formula, space group, case, method, ΔE relative to the Fm-3m configuration [meV atom⁻¹]
SnZrBa2O6, P4/mmm, P4/mmm atomic arrangement with 67% mixed pairs, GGA-PBEsol, 8.004
WMoO6, P4/mmm, P4/mmm order with 33% unlike pairs, PET-MAD-S 1.6 (machine-learned potential), -5.338